Calculated properties

r2SCAN+rVV10 gives one Ir atom on free-standing monolayer 1H-MoSe2 with O in place of one Se of the upper face (at the transition state for passing through) an E_def(sheet) of 5.81 eV.